Simulation summary

When RbLiRuF₆(112̄0) surface in P312 (10.6 Å thick film) is calculated with r²SCAN+rVV10, the maximum spin magnetic moment on a single atom is 2.414 μ_B.
We ran HISS on NpO₂F₂ (neptunyl(VI) fluoride) in R3̄m and found that its maximum spin magnetic moment on a single atom is 0.822 μ_B.
We ran DFT-HSE06 on a (100)-oriented slab of Cs₂MoOF₅ (film thickness ~10 Å, {110}-oriented with respect to the parent cubic axes, Cl in place of the outermost F) and found that its maximum spin magnetic moment on a single atom is 0.549 μ_B.
We ran DFT-r2SCAN on Cu₂NiO₃(010) surface in Pmmn (9.3 Å thick film) (remark: not the ground state; doubtful) and found that its maximum spin magnetic moment on a single atom is 1.400 μ_B.
We ran DFT-r2SCAN on Eu₂PI(112̄0) surface in R3̄m (8.5 Å thick film) and found that its maximum spin magnetic moment on a single atom is 6.923 μ_B.
When Tl₂MnSnCl₆(112̄0) surface in R3̄ (11.1 Å thick film) is calculated with DFT-HSE06 (remark: not the ground state; doubtful: the result may have an error that comes from the set-up or the analysis), the maximum spin magnetic moment on a single atom is 4.570 μ_B.
We ran DFT (LDA) on Bi₂FeAlO₆ in R3̄ (remark: not the ground state) and found that its maximum spin magnetic moment on a single atom is 4.106 μ_B.
When Tl₂ReCl₂Br₄(110) surface in C2/m (11.5 Å thick film) is calculated with DFT-r2SCAN (remark: not the ground state), the maximum spin magnetic moment on a single atom is 2.030 μ_B.
We ran DFT-PBEsol on RbEuS₂(112̄0) surface in R3̄m (6.2 Å thick film) (remark: doubtful: the result may have an error that comes from the set-up or the analysis) and found that its maximum spin magnetic moment on a single atom is 6.464 μ_B.
When La₃TiAlS₇ in P6₃ is calculated with r²SCAN+rVV10, the maximum spin magnetic moment on a single atom is 1.310 μ_B.
We ran HISS on the (110) facet of PaCl₄ (protactinium(IV) chloride) in I4₁/amd (8.8 Å thick film) and found that its maximum spin magnetic moment on a single atom is 0.937 μ_B.
When CrF₅ (chromium(V) fluoride) in C2/c is calculated with r²SCAN-L, the maximum spin magnetic moment on a single atom is 0.965 μ_B.
We ran B1WC on Hf substituting for Y in Y6MoO12 in R-3 (1 in 12) (remark: doubtful: differences from other cells or methods may come from unequal k-meshes, smearings or other settings) and found that its maximum spin magnetic moment on a single atom is 0.825 μ_B.
When a S-on-Cl substitution in Rb₂AuCl in R3̄m (1 of 7 replaced) is calculated with EV93 (remark: doubtful: differences from other cells or methods may come from unequal k-meshes, smearings or other settings), the maximum spin magnetic moment on a single atom is 0.496 μ_B.
When a neutral interstitial H atom in CsCl₂ in I4/mmm (calculated in a cell of 30 atoms) is calculated with B1WC (remark: doubtful: differences from other cells or methods may come from unequal k-meshes, smearings or other settings), the maximum spin magnetic moment on a single atom is 0.373 μ_B.
We ran DFT-PBEsol on a Cr-on-Lu substitution in M'-lutetium orthotantalate (1 of 4 replaced) (remark: doubtful) and found that its maximum spin magnetic moment on a single atom is 2.368 μ_B.
We ran DFT-HSE06 on MnNiSe₂S₂ in Cm (remark: doubtful) and found that its maximum spin magnetic moment on a single atom is 3.397 μ_B.
We ran r²SCAN+rVV10 on In₆ReO₁₂ in R3̄ and found that its maximum spin magnetic moment on a single atom is 0.523 μ_B.
We ran HSE06+D3(BJ) on Li2RuBr6 in P-31m and found that its maximum spin magnetic moment on a single atom is 1.617 μ_B.
We ran DFT-HSE06 on the (101) surface of CuSO4 in P-42c (7.9 Å film) and found that its maximum spin magnetic moment on a single atom is 0.741 μ_B.
We ran DFT-PBEsol on NiTeO₂ in P1 and found that its maximum spin magnetic moment on a single atom is 1.095 μ_B.
When La3Mn2Sb3O14 in R-3m is calculated with optPBE-vdW, the maximum spin magnetic moment on a single atom is 4.435 μ_B.
When BaCaCuBiO₅ in P4mm is calculated with DFT-HSE06, the maximum spin magnetic moment on a single atom is 0.725 μ_B.
When MnSe in P63mc is calculated with SCAN+rVV10 (remark: not the ground state), the maximum spin magnetic moment on a single atom is 4.500 μ_B.
When Cs2KCrBr6 in Fm-3m is calculated with r²SCAN+rVV10, the maximum spin magnetic moment on a single atom is 2.945 μ_B.
When HfZr₃VN₅ in I4mm is calculated with HSE12s (remark: not the ground state), the maximum spin magnetic moment on a single atom is 2.211 μ_B.
When Cs₄CdNi₃F₁₂ in R3̄m is calculated with DFT-PBEsol, the maximum spin magnetic moment on a single atom is 1.654 μ_B.
When Gd3CuO6 in P-1 is calculated with LDA+U+SOC, the maximum spin magnetic moment on a single atom is 6.811 μ_B and the largest absolute orbital contribution to an atom's magnetic moment is 0.014 μ_B.
We ran DFT-r2SCAN on a Se-on-Br substitution in K₂PtBr₄ (potassium tetrabromoplatinate) in P4/mmm (1 of 16 replaced) (remark: doubtful: the result may have an error that comes from the set-up or the analysis) and found that its maximum spin magnetic moment on a single atom is 0.370 μ_B.
When the neutral Rh vacancy in IrRh₂CoO₈ in Cmmm (calculated in a cell of 24 atoms) is calculated with DFT-HSE06, the maximum spin magnetic moment on a single atom is 0.709 μ_B.
We ran r²SCAN+rVV10 on Cr₃GaHfSe₈ in R3m and found that its maximum spin magnetic moment on a single atom is 2.995 μ_B.
When MnTe (manganese(II) telluride) in F4̄3m is calculated with SCAN+rVV10, the maximum spin magnetic moment on a single atom is 4.497 μ_B. In experiments on MnTe (NiAs type, P63/mmc), the ordered moment is 5 μB (for Mn).